First-principles data

BaSr₃Sn₄O₁₂ (space group Pmm2); HSEsol (remark: doubtful: it includes the strain energy of another functional's geometry); energy relative to the composition-weighted average of SrSnO₃ and BaSnO₃ in their Imma forms 9.098 meV/atom